Computed values

formula & space group & theory & remark & result \\
\hline
tetragonal La$_{2}$TiPt$_{4}$Ga$_{3}$ & P$\bar{4}$m2, No. 115 & r²SCAN & - & absolute value of the nuclear quadrupole coupling constant of titanium 5.79 MHz; max. NQR freq. (Ti) 1.24 MHz \\
orthorhombic Sr$_{6}$PS$_{4}$ & Cmcm, No. 63 & r2SCAN+rVV10 & - & plasma frequency ω$_{p}$ 0.19 eV; root-mean-square Fermi velocity 1.65 ×10⁵ m/s; plasma frequency along the direction where it is lowest 0.15 eV; maximum plasma energy ħω_p 0.22 eV; degree of transport spin polarisation 2 % \\
tetragonal PaSb$_{2}$ & P4/nmm, No. 129 & r2SCAN+rVV10 & metallic, and in good metals electrons carry most of the heat & B/G 1.81; longitudinal elastic wave velocity (v$_{l}$) 3.86 km s⁻¹; transverse sound velocity 2.18 km s⁻¹; average acoustic velocity 2.42 km s⁻¹; Debye temperature 240 K; minimum lattice contribution to the thermal conductivity 0.51 W/m·K \\
trigonal AcSiBO$_{5}$ & P3$_{1}$21, No. 152 & r²SCAN & - & average Bader charge of Ac 2.41 e; average Bader charge of Si 3.31 e; average Bader charge of B 2.44 e; average Bader charge of O -1.63 e \\
monoclinic Cs$_{6}$Br$_{5}$Cl & C2/m, No. 12 & r2SCAN+rVV10 & - & E_above_hull 43 meV/atom; cohesive energy (E$_{coh}$) 3.18 eV/atom; density 3.70 g/cm3 \\
tetragonal BaFeSi$_{4}$O$_{10}$ & P4/nmm, No. 129 & r2SCAN+U & - & average atomic basin volume of barium from Bader analysis 24.9 Å³; average atomic basin volume of iron from Bader analysis 15.6 Å³; average atomic basin volume of silicon from Bader analysis 2.7 Å³; average atomic basin volume of oxygen from Bader analysis 17.6 Å³ \\
tetragonal SmIr$_{2}$Si$_{2}$ & P4/nmm, No. 129 & r²SCAN & - & formation enthalpy -1.14 eV/atom \\
rhombohedral Ra$_{3}$Re$_{2}$O$_{9}$ & R$\bar{3}$m, No. 166 & r²SCAN & - & D(E$_{F}$) 0.22 per eV per atom \\
trigonal TlLaSnCl$_{6}$ & P$\bar{3}$1c, No. 163 & r2SCAN+rVV10 & - & V$_{zz}$(Tl) 3.18 ×10²¹ V/m²; asymmetry parameter of the electric field gradient at Tl 0.00; V$_{zz}$(La) 4.04 ×10²¹ V/m²; asymmetry parameter of the electric field gradient at La 0.00; absolute value of the nuclear quadrupole coupling constant of lanthanum 20.1 MHz; max. NQR freq. (La) 4.31 MHz \\
rhombohedral YCo$_{3}$H$_{2}$ & R$\bar{3}$m, No. 166 & r²SCAN & - & average Bader charge of Y 1.70 e; average Bader charge of Co -0.24 e; average Bader charge of H -0.49 e \\
rhombohedral Mn$_{2}$RuN & R3m, No. 160 & r²SCAN & - & average atomic basin volume of manganese from Bader analysis 9.4 Å³; average atomic basin volume of ruthenium from Bader analysis 16.7 Å³; average atomic basin volume of nitrogen from Bader analysis 9.4 Å³ \\
rhombohedral KLiSr$_{2}$Cl$_{6}$ & R3, No. 146 & HSE & - & calculated E$_{gap}$ 6.80 eV \\